First-principles data

Compound & Space group & Functional & Result \\
\hline
C22H24N4O4Zn & P-1 & r2SCAN+rVV10 & mean Bader charge (N) -1.07 e; mean Bader charge (H) 0.06 e; mean Bader charge (Zn) 1.40 e; mean Bader charge (C) 0.29 e; mean Bader charge (O) -1.24 e \\
Yb3O4Br & Cmcm & r2SCAN & electron density of states mass 7.7 m_e; effective density of conduction states at 300 K 5.4e+20 per cm³; distance to the next conduction band of its spin 0.00 eV; distance to the conduction bottom of the other spin 3.74 eV; hole mass 4.3 m_e; hole density of states mass 3.7 m_e \\
NaZn(OH)3·3H2O & P-1 & r2SCAN+rVV10 & distance to the next valence band 0.03 eV \\
Li3MnF5 & P-1 & r2SCAN+U & nearest neighbours (Li–F) 1.81 Å; nearest neighbours (Mn–F) 2.04 Å \\
Cd2Si(P2O7)2 & C2/c & r2SCAN & electron mass (at 10° from c) 0.55 m_e; electron mass (along b) 0.56 m_e; electron mass (at 10° from the normal to the bc plane) 0.63 m_e \\
TlSnCl3 & R-3 & r2SCAN+rVV10 shifted to the HSE06 gap & onset of direct absorption at 1 per μm 4.43 eV; calculated onset above band gap 0.21 eV; onset of direct absorption at 10 per μm 4.51 eV; direct absorption at 589 nm 0.00 per μm; efficiency of an ideal solar cell 0.5 μm thick by direct absorption 0.0 % \\
Cs2RhCl2F4 & I4/mmm & r2SCAN & electrons per atom (filled shells, F 2p) 5.6; band centre from the valence band top (filled shells, F 2p) -3.72 eV \\
Ba2VSe5 & Cm & r2SCAN+rVV10 & colour CIELAB (L*) 64; colour CIELAB (a*) -6; colour CIELAB (b*) 1; colour CIELAB (C*) 6 \\
Sr6PdAu2N & P2_1/c & r2SCAN & resistivity times mean free path along worst axis 50.7 ×10⁻¹⁶ Ω m² \\
Zn(IO3)(OH) & Cc & r2SCAN+rVV10 & hole density of states mass 4.4 m_e; effective density of valence states at 300 K 2.3e+20 per cm³; distance to the next valence band 0.04 eV \\
SnTeS4 & P2/m & r2SCAN+rVV10 & bulk modulus 33 GPa \\
K5TlCl6 & C2/m & r2SCAN+rVV10 & energy above hull 6 meV/atom; cohesive energy 3.34 eV/atom; density 2.77 g/cm³; formation energy with spin-orbit coupling -2.088 eV/atom \\
GaPSe2S2 & P1 & r2SCAN+rVV10 & distance to the next valence band 0.51 eV \\
LiRaCuF6 & P312 & HSE06 & calculated band gap 4.07 eV \\
MgCr2O2(PO4)2 & P1 & r2SCAN+U shifted to the HSE06 gap & calculated onset above band gap 0.01 eV; onset of direct absorption at 10 per μm 1.38 eV \\
La2AsTe & P4/mmm & r2SCAN+rVV10 & states at Fermi level with spin-orbit coupling 0.38 per eV per atom \\